First-principles data

Crystal; Space group; Functional; Bulk modulus [GPa]
TaNbVW; F-43m; DFT-PBEsol; 223
InAlGa2P2Bi2; Amm2; DFT-PBEsol; 55
Sn3VS7Te; P3m1; rVV10; 36
Cu2ZnIn2Se3S2; Cm; DFT-PBEsol; 68
Nb4S5Se3; P3m1; rVV10; 49
Au2AgCu; Immm; DFT-PBEsol; 158
MgAg2GeS4; I-4; MACE-MPA-0 (machine-learned potential); 52
MgAsTe; Pmn21; DFT-PBEsol; 44
TlAl3P4; P3m1; DFT-PBEsol; 78
RaPtBr6; R-3m; DFT-PBEsol; 20
VP; P-6m2; DFT-PBEsol; 188
HfTi3S3Se5; P3m1; HSE06+D3(BJ); 47